First-principles data

We ran MACE-MPA-0 (machine-learned potential) on AlIn5Pt3 in P3m1 and found that its enthalpy of formation is -0.5 eV atom⁻¹.
When InAgCl4 in R-3m is calculated with PET-OMat-S+D3(BJ) (machine-learned potential), the enthalpy of formation is -1.0 eV atom⁻¹.
We ran PET-OMAD-S (machine-learned potential) on GaInNSb in P3m1 and found that its enthalpy of formation is 0.1 eV atom⁻¹.
We ran GGA-PBE on MoTaN in P4/nmm and found that its enthalpy of formation is -0.8 eV atom⁻¹.
When SnSb2Se2Te2 in R-3m is calculated with DFT-LDA, the enthalpy of formation is -0.1 eV atom⁻¹.
When AlGa2InSb4 in P1 (P1 order with 56% unlike pairs) is calculated with MACE-MPA-0 (machine-learned potential), the enthalpy of formation is -0.1 eV atom⁻¹.
When ZnKCO3F in P-6m2 is calculated with DFT-LDA, the enthalpy of formation is -2.0 eV atom⁻¹.
When HfRu2CaO6 in R32 is calculated with GGA-PBEsol (remark: doubtful: it includes the strain energy of another functional's geometry), the enthalpy of formation is -1.9 eV atom⁻¹.
When Rb2Ni3PbF12 in R-3m is calculated with PBE+U, the enthalpy of formation is -2.5 eV atom⁻¹.
We ran r²SCAN on B6AlSb7 in R3 (remark: doubtful: it includes the strain energy of another functional's geometry) and found that its enthalpy of formation is 0.3 eV atom⁻¹.
We ran GGA-PBE on NiAg in R-3m and found that its enthalpy of formation is 0.3 eV atom⁻¹.
When PbSe in Cmcm is calculated with DFT-LDA, the enthalpy of formation is -0.5 eV atom⁻¹. Measurements on PbSe (Fm-3m) find a formation enthalpy of -24.6 kcal/mol (298 K).